Calculated properties

- low-density non-crystalline InGaZnO4 (mass density 5.53 g/cm³), O atom (neighbours In at 2.15 Å (which has 4 O), In at 2.16 Å (6 O), Zn at 2.27 Å (5 O), In at 2.29 Å (5 O); 3.55 Å from the defect) at an O vacancy holding one H (charge 0; as H on metal; the missing O was bonded to 2 In and 1 Ga; nearest metals Ga at 1.7 Å, In at 2.6 Å, Ga at 2.9 Å, Zn at 3.2 Å and Ga at 3.5 Å): HSE06 on r2SCAN geometries (remark: not checked against measurements; a learned potential made the glass; it may ionize in a larger cell; this form is never the stable one in HSE06) A_iso(¹⁷O) -88.0 MHz, ¹⁷O hyperfine tensor eigenvalue closest to zero -78.0 MHz, ¹⁷O hyperfine tensor eigenvalue of second-largest magnitude -79.0 MHz, largest-magnitude ¹⁷O A-tensor principal component -107 MHz